DFT results

HSE predicts that the (10-10) surface of Cs3AuO [P63/mmc] (13.4 Å film) has an EA of 1.1 eV.
r²SCAN predicts that the (10-10) IrF3 surface [R-3c] (7.1 Å film) has an EA of 5.9 eV.
HSE predicts that the (100) surface of Mg2Zn3Se5 [I-4m2] (8.1 Å film) has an EA of 3.4 eV.
MS0 predicts that the (100) Rb2MgHF3 surface [Immm] (6.1 Å film) has an EA of 0.7 eV.
GGA-PBEsol gives neutral carbon on the nitrogen site in a sheet of CuC4N2H4Cl2 (26-atom cell) an EA of 4.7 eV.
r²SCAN gives the (11-20) HgBiAs surface [P3m1] (6.1 Å film) an EA of 3.8 eV.
LDA gives the (001) surface of BeTlBr3 [C2/m] (21.7 Å film) an EA of 3.2 eV.
N12-SX predicts that a two-dimensional structure of SnAt2 [P6_3mc] (1 layer) has an EA of 3.4 eV.